Calculated properties

## LiYZrON$_2$ in R3m
AFQMC on cohesion (against r2SCAN+rVV10) results
AFQMC correction to the cohesive energy: -0.01 eV per atom

## Cu$_3$O$_2$(BO$_3$) in P2$_1$/c
r2SCAN+U results
calculated E$_{gap}$: 0.23 eV

## MgAl$_2$O$_4$ in C2/m
r2SCAN results
shear modulus G: 38 GPa
modulus of elasticity: 105 GPa
measured: MgAl2O4 (spinel, Fd-3m): shear modulus 108.5 GPa (298 K, isotropic average), Young's modulus 238 GPa (ceramic, 5% porosity)

## Mg2CoO4 in Cmmm
r2SCAN+U results
mean atomic volume: 10.1 Å^3/atom